DFT (PBEsol) gives Y2SnTiO6 (R32) a volume of 14.4 Å³/atom.